At the r2SCAN level, Al3 Ga1 Pt2 [Pmc21, No. 26] shows a real part of the relative permittivity at 633 nm of -2.6 and an absorptive part ε2 of the complex permittivity for 633 nm light of 17.
According to r2SCAN, MgAu5Te [P4/mmm] has a real part of the relative permittivity at 633 nm of -9.1 and an absorptive part ε2 of the complex permittivity for 633 nm light of 14.
At the r2SCAN level, Ga2 Pd6 Sc1 [C2/m, No. 12] shows a real part of the relative permittivity at 633 nm of -2.3 and an absorptive part ε2 of the complex permittivity for 633 nm light of 16.
At the r2SCAN level, Ac1 Cu2 Ge2 Y1 [P-3m1, No. 164] shows a real part of the relative permittivity at 633 nm of -1.1 and an absorptive part ε2 of the complex permittivity for 633 nm light of 19.